HSE06 on r²SCAN geometries run on AlN (F-43m), tensile axis ∥ [110], all other σ_ij = 0 (remark: on a coarse k-mesh that may miss the band edges) finished: band-gap energy at the highest point of the r2SCAN stress–strain curve = 3.78 eV
r2SCAN meta-GGA run on GaSb (F-43m), equitriaxial tensile stress state (remark: on a k-mesh that may miss the band edges) finished: calculated E_gap (avg. linear strain = 0%) = 0.38 eV, calculated E_gap (avg. linear strain = 0.8%) = 0.20 eV, calculated E_gap (avg. linear strain = 2%) = 0.00 eV, calculated E_gap (avg. linear strain = 4%) = 0.00 eV, calculated E_gap (avg. linear strain = 6%) = 0.00 eV, calculated E_gap (avg. linear strain = 8%) = 0.00 eV
r2SCAN meta-GGA run on InP (F-43m), ordered alloy with silicon at a site fraction x = 1/8 on the phosphorus sublattice, F-43m In8P7Si cell, zero net charge, [111] tensile loading, transverse and shear stresses relaxed (remark: on a k-mesh that may miss the band edges) finished: calculated band gap at 0% tensile strain (highest occupied to lowest unoccupied level, zero if the solute adds carriers) = 0.00 eV, calculated band gap at 1% tensile strain (highest occupied to lowest unoccupied level, zero if the solute adds carriers) = 0.00 eV, calculated band gap at 2.5% tensile strain (highest occupied to lowest unoccupied level, zero if the solute adds carriers) = 0.00 eV, calculated band gap at 5% tensile strain (highest occupied to lowest unoccupied level, zero if the solute adds carriers) = 0.00 eV, calculated band gap at 7.5% tensile strain (highest occupied to lowest unoccupied level, zero if the solute adds carriers) = 0.00 eV, calculated band gap at 10% tensile strain (highest occupied to lowest unoccupied level, zero if the solute adds carriers) = 0.00 eV
RPBE on rescaled r²SCAN geometries run on PdSi (Pnma), isolated [010] nanowire with a diameter of 0.47 nm, made, 4-atom Pd2Si2 repeat unit finished: calculated E_g = 0.07 eV [measured: undoped PdSi (B31, Pnma): band gap = 0 eV (a metal, no gap)]
r2SCAN meta-GGA run on SiC (P6_3mc), cleavage along the (10-10) plane, WZ, layer spacing at cut 1.77 Å, both faces Si–C terminated (remark: on a k-mesh that may miss the band edges) finished: calculated band gap at large rigid separation = 0.66 eV
HSE06 on r²SCAN geometries run on CdS (P63mc), wurtzite structure, in shear on (0001) along [2-1-10], other stresses relaxed (remark: on a coarse k-mesh that may miss the band edges) finished: band-gap energy at the highest point of the r2SCAN stress–strain curve = 1.75 eV
r2SCAN meta-GGA run on GaN (P6_3mc), ordered alloy with scandium at a site fraction x = 1/6 on the gallium sublattice, wurtzite phase, neutral Ga5ScN6 cell with P31m symmetry, sheared on the (10-10) plane in the [-12-10] direction, all other stresses relaxed to zero (remark: on a k-mesh that may miss the band edges) finished: calculated band gap at 31.5% shear strain (highest occupied to lowest unoccupied level, zero if the dopant adds carriers) = 1.78 eV
r2SCAN meta-GGA run on Y2O3 (Ia-3), bixbyite-type structure, in tension along [100], other stresses relaxed (remark: past the first instability in r2SCAN; on a coarse k-mesh that may miss the band edges) finished: band-gap energy at the highest point of the r2SCAN stress–strain curve = 2.89 eV
r2SCAN meta-GGA run on InAs (F-43m), sheared along [001] on (110), cell otherwise free to relax (remark: on a k-mesh that may miss the band edges) finished: calculated E_gap (shear strain = 0%) = 0.00 eV, calculated E_gap (shear strain = 1.4%) = 0.00 eV, calculated E_gap (shear strain = 3.5%) = 0.00 eV, calculated E_gap (shear strain = 7%) = 0.08 eV, calculated E_gap (shear strain = 10.5%) = 0.10 eV, calculated E_gap (shear strain = 14%) = 0.00 eV
RPBE on rescaled r²SCAN geometries run on HfN (Fm-3m), isolated [111] nanowire with a diameter of 0.61 nm, made, 20-atom Hf10N10 repeat unit (remark: partly reconstructed from the ideal cut; another spin state competes) finished: calculated E_g = 0.21 eV [measured: undoped HfN (Fm-3m): band gap = 0 eV (a metal, no gap)]
r2SCAN meta-GGA run on Si2N2O (Cmc2_1), sinoite-type, axes ordered c < b < a, [001] uniaxial tension, transverse and shear stresses relaxed (remark: on a k-mesh that may miss the band edges) finished: calculated E_g at 12.5% strain in tension = 3.98 eV, calculated E_g at 15% strain in tension = 3.50 eV, calculated E_g at 17.5% strain in tension = 3.02 eV, calculated E_g at 20% strain in tension = 2.53 eV, calculated E_g at 22.5% strain in tension = 2.02 eV, calculated E_g at 25% strain in tension = 1.66 eV
HSE06 on r²SCAN geometries run on CdTe (F-43m), sheared along [001] on (110), cell otherwise free to relax (remark: on a coarse k-mesh that may miss the band edges) finished: band-gap energy at the highest point of the r2SCAN stress–strain curve = 0.45 eV
r2SCAN meta-GGA run on CdSe (F-43m) (remark: on a k-mesh that may miss the band edges) finished: calculated E_g = 1.03 eV [measured: band gap = 1.7 eV (zincblende, 300 K)]